Computed values

TiV2 [Fd-3m], +1.5% uniaxial strain along [111]
functional: DFT (r2SCAN)
mean atomic volume: 14.8 Å3/atom

Be3Cd4SeTe6 [Cm]
functional: DFT (PBE)
remark: doubtful: it includes the strain energy of another functional's geometry
enthalpy of formation: -0.40 eV per atom

LaNaO6Zr2 [Fm-3m]
functional: DFT (PBEsol)
calculated smallest valence-to-conduction band gap at the same k-point: 2.612 eV

AlBN3Y [P3m1]
functional: PET-OMat-S (machine-learned potential)
softest optical mode frequency at q = 0 (negative if unstable): -165.5 1/cm

Si4VW [P4/mmm]
functional: r2SCAN+rVV10
mean atomic volume: 12.9 Å3/atom

CoSe2TaTe2 [P-6m2]
functional: rVV10
average DOS within approximately ±0.2 eV of the Fermi level: 0.801 states/eV per atom

CaH4O4Zn, 2D form, ε_biax = -1% in plane
functional: GLLB-SC
CBM effective mass: 0.59 m0

Al4As6GaIn [C222], under biaxial strain of +2.4% in the (001) plane, other dimensions fixed
functional: DFT (r2SCAN)
CBM effective mass: 0.09 m0

Bi3LiSe6Tl2 [C2/m], +0.75% biaxial strain parallel to (010)
functional: HSE06@PBE
calculated band gap E_g: 0.80 eV

Ge3Si3N8 [P-6]
functional: DFT (PBEsol)
calculated band gap E_g: 2.93 eV

NiPd3Si8 [Cmmm], cell parameters taken from Co3NiSi8
functional: DFT (LDA)
average DOS within approximately ±0.4 eV of the Fermi level: 0.279 states/eV per atom

Cl3In4P3 [P-1], -2% biaxial strain parallel to (001)
functional: PBE+D3(BJ)
average DOS within approximately ±0.2 eV of the Fermi level: 0.305 states/eV per atom
energy difference ΔE with respect to the unstrained lattice: 4.067 meV per atom
⟨σ_∥⟩ (tension positive): -1.350 GPa

α-O3W [P4/nmm], +1.5% biaxial strain parallel to (001)
functional: DFT (PBEsol)
remark: doubtful
CBM effective mass: 0.23 m0
measured: unstrained O3W (P21/c): electron mass = 0.9 m_e (298 K, approximate value)

Ba2HfO12Sc4Zr [Pm], at a pressure of 16 GPa
functional: optB88-vdW
mean atomic volume: 11.8 Å3/atom

Co5CuRu [P-6m2], [0001], [1-100] shear strain component = +1.2%
functional: DFT (PBE)
magnetization M: 1.05 μB/atom

CoGe2Ni3Si2 [Pm]
functional: DFT (PBEsol)
mean atomic volume: 12.4 Å3/atom